First-principles data

Crystal; System; Method; Remark; Distance from the attacked C to the double bond's other C [Å]; Distance from the attacked C to the molecule's F [Å]; Distance from the molecule's F to the transferred H [Å]; Distance from the double bond's other C to the transferred H [Å]
a-C:H with 36 at.% H (modeled as C96H54); reaction C=C + HF → C(F)-CH of one molecule with one C=C bond, at one 1.32 Å bond picked as typical, with the attacked C bonded to 3 C, and the double bond's other C to 3 C at angles of 116° and 126° to the bond, with the molecule beside it, before it reacts; r2SCAN+rVV10; the glass is a bond-switching model; 1.32; 3.66; 0.95; 2.83